SevenNet-0 (machine-learned potential) run on Mg3Zn2Ag3 (P-62m, No. 189) finished: lowest zone-center optical phonon frequency (negative if imaginary) = 56.86 cm^-1
r2SCAN meta-GGA run on Ag2CdGeSeTe3 (Cm, No. 8) finished: lowest zone-center optical phonon frequency (negative if imaginary) = 27.50 cm^-1
PET-OMAD-S (machine-learned potential) run on VW (Fd-3m, No. 227), in the TaW lattice finished: lowest zone-center optical phonon frequency (negative if imaginary) = 142.4 cm^-1
r2SCAN meta-GGA run on 2H-YCuO2 (P63/mmc, No. 194) finished: lowest zone-center optical phonon frequency (negative if imaginary) = 38.56 cm^-1, mean high-frequency relative permittivity = 4.637, direction-averaged n(0) = 2.153, Δn (ne − no) = -0.156
PET-OMat-S (machine-learned potential) run on ordered In0.8Ga0.2P0.2As0.8 (Imm2, No. 44), -0.8% axial strain in the [010] direction finished: lowest zone-center optical phonon frequency (negative if imaginary) = 44.08 cm^-1
DFT (PBEsol) run on LiCuGa2Se2S2 (C2), +2.4% biaxial strain in the (010) plane finished: lowest zone-center optical phonon frequency (negative if imaginary) = 70.42 cm^-1
MACE-MPA-0 (machine-learned potential) run on Zr3CuZn2 (P4mm) finished: lowest zone-center optical phonon frequency (negative if imaginary) = 72.70 cm^-1
r2SCAN meta-GGA run on Cs2NaNbSe4 (I-42m, No. 121) finished: lowest zone-center optical phonon frequency (negative if imaginary) = 32.44 cm^-1
r2SCAN meta-GGA run on TiCo3Ga4 (P4/mmm) finished: lowest zone-center optical phonon frequency (negative if imaginary) = 92.64 cm^-1
DFT (PBEsol) run on Ba2CaPbTe4 (P2/m, No. 10) finished: lowest zone-center optical phonon frequency (negative if imaginary) = 37.91 cm^-1, mean high-frequency relative permittivity = 8.249, direction-averaged n(0) = 2.872
rVV10 run on ordered Sn0.5Ge0.5Se0.5Te0.5 (P21/m, No. 11), -1% axial strain in the [010] direction finished: lowest zone-center optical phonon frequency (negative if imaginary) = 25.49 cm^-1
DFT (PBEsol) run on trinickel silicide (Ni3Si) (Pm-3m, No. 221), -1% axial strain in the [110] direction finished: lowest zone-center optical phonon frequency (negative if imaginary) = 208.7 cm^-1